r2SCAN+rVV10 predicts that KSrAs [Pnma] has a me* along a of 0.19 m_e, an electron effective mass along [010] of 0.25 m_e and an electron effective mass along [001] of 0.28 m_e.